Simulation summary

DD-r²SCAN gives Ga on Al's site next to a vacancy of Al in wurtzite AlN (space group P63mc) (net spin 2 μB at charge -1 and 1 μB at charge -2) a (-/2-) charge transition level above the VBM of 2.93 eV and a (-/2-) charge transition level below the CBM of 3.72 eV.